Calculated properties

| compound | space group | system | functional | remark | result | lab value |
|---|---|---|---|---|---|---|
| ScInAlN3 | P3m1 | -1% biaxial strain in the (0001) plane | GW (G₀W₀@PBE) | - | calculated minimum direct energy gap 3.388 eV | - |
| WO3 | Cmcm | under +4.5% shear between [001] and [100] | DFT (PBE) | doubtful | hole effective mass m_h* harmonically averaged over directions 1.644 m₀ | - |
| InAlNSb | P3m1 | -2% uniaxial strain along [0001] | DFT (PBE) | doubtful | elastic strain energy 2.912 meV/atom | - |
| InGaO3 II | - | - | GLLB-SC | - | CBM effective mass 0.27 m₀ | - |
| TaNbO5 | Pm | +1% uniaxial strain along [001] | DFT-LDA | - | lattice parameter a 3.789 Å; c lattice constant 6.781 Å; mass per unit volume 6.298 g/cc; maximum first-shell bond length around oxygen 2.230 Å; average Poisson strain -0.416 % | - |
| PbSi5C5Sn | P3m1 | - | rev-vdW-DF2 | - | lattice parameter a 3.120 Å; c lattice constant 19.46 Å; mass per unit volume 5.327 g/cc; mean NN distance 2.007 Å; shortest Sn nearest-neighbour distance 2.251 Å; maximum first-shell bond length around tin 2.251 Å | - |
| Si5GeN8 | Pm | -1.5% biaxial strain in the (001) plane | DFT (PBE) | - | CBM effective mass 0.47 m₀ | - |
| WVSe2Te2 | P3m1 | constrained to the WMoSe2Te2 lattice | rev-vdW-DF2 | - | mean NN distance 2.586 Å; average distance from the V site to its 6 nearest neighbors 2.593 Å | - |
| MnBi | P63/mmc | - | DFT (r2SCAN) | - | magnetic moment 2.0 μB per atom | saturation moment per atom 1.98 μB (NiAs type, annealed above 200 C) |
| MgZn5O6 | Cm | -2.25% biaxial strain in the (001) plane | DFT (PBEsol) | - | CBM effective mass 0.20 m₀ | - |
| Ge3C2 | Imm2 | at 16 GPa | optB86b-vdW | - | density of electronic states g(E) within roughly 0.2 eV on either side of the Fermi level 0.124 states/eV per atom | - |
| GeSiO4 | Pnc2 | on the lattice of SnSiO4 | AM05 | - | calculated energy gap 1.4 eV | - |
| MgSc4CdAl2 | R-3m | - | PET-OMat-S (machine-learned potential) | without LO-TO splitting | top zone-centre optical mode 274 cm^-1 | - |
| Co3ZnF8 | P2/m | - | HSE03 | - | magnetic moment 0.8 μB per atom | - |
| CsGeI3 | P21/m | constrained to the RbGeI3 lattice | DFT (PBE) | - | mean NN distance 3.005 Å; average distance from the Cs site to its 7 nearest neighbors 3.975 Å | - |
| Na4LiCoO4 | Pmn21 | - | PBE+U | - | maximum local spin moment 2.910 μB | - |
| pyrite-type PdS2 | Pa-3 | - | DFT (r2SCAN) | doubtful: the cell is unstable against strain in DFT | elastic stiffness c11 87.19 GPa; elastic stiffness c12 110.8 GPa; elastic stiffness c44 35.61 GPa | - |
| Nb2CO | P3m1 | - | DFT (PBE) | - | bulk modulus K 191 GPa | - |
| Co2Si | P63/mmc | - | vdW-DF-cx | - | density of electronic states g(E) within roughly 0.2 eV on either side of the Fermi level 0.894 states/eV per atom | - |
| CdHgZn2S4 | P3m1 | - | PBEsol+D3(BJ) | - | calculated minimum direct energy gap 0.800 eV | - |
| AgCuPdBi | F-43m | - | DFT (r2SCAN) | - | frequency of the lowest Γ-point optical mode (negative values denote imaginary frequencies) 77.63 cm^-1 | - |
| MgCdPbGeO6 | R3 | - | PET-OMat-S (machine-learned potential) | - | bulk modulus K 136 GPa | - |
| IrSb3 | Im-3 | - | HSEsol | - | calculated minimum direct energy gap 0.651 eV | - |
| Ta2VSi6 | C222 | - | DFT (PBE) | - | density of electronic states g(E) within roughly 0.2 eV on either side of the Fermi level 0.401 states/eV per atom | - |